Calculated properties

LAK on r²SCAN geometries gives a Zn atom (neighbours O at 1.93, 1.97, 2.04 and 2.16 Å; nearest metal Zn at 2.68 Å; 3.68 Å from the defect) at interstitial H (charge +1; as a hydroxyl; nearest metals Ga at 2.4 Å, In at 2.6 Å, Ga at 2.7 Å, Zn at 2.9 Å and Ga at 3.2 Å) in amorphous mixed oxide of indium, gallium and zinc in the atomic proportions 1:3:2 (remark: such values missed their lab check; a learned potential made the glass; the sign means little, as η is near 1) a quadrupole coupling C_Q of ⁶⁷Zn of 22.2 MHz and a field-gradient asymmetry η of 0.93.
rev-vdW-DF2 gives the decomposition COOH* → CO* + OH* on θ-CuAl2(101) with Al/Cu termination (remark: the saddle is mainly another motion than the bond's breaking) a C-O distance in the transition state (breaking bond) of 1.41 Å, a magnitude of the transition state's imaginary frequency (rigid slab) of 32 cm-1, a net Bader charge on the adsorbate in the transition state of -0.80 e and a zero-point correction to the forward barrier of -0.05 eV.